DFT results

| formula | case | method | remark | infrared intensity (per cell, field normal to the surface) [km/mol] |
|---|---|---|---|---|
| SiO2(101) (α-cristobalite, 4.9 single silanols/nm²) | band of the bend of OH bonded to Si (mixed with the Si-O stretch of OH bonded to Si; the lower in wavenumber of 2 such; 3 modes per cell) at the reacting site before the step O-H* + SiH3(NiPr2) → O-SiH3* + HNiPr2, in-plane cell area of 1.6 nm² | r2SCAN+rVV10 | not checked against measurements | 230 |
| otherwise H-terminated Si(110) | band of the Si-H stretch of SiH bonded to Ge and two Si (one mode per cell) at the reacting site before the step Si2H6(g) → Si2H5* + H* (at two bonded surface atoms (bare Ge and bare Ge)), in-plane cell area of 1.3 nm² | GGA-PBEsol | not checked against measurements | 8.6 |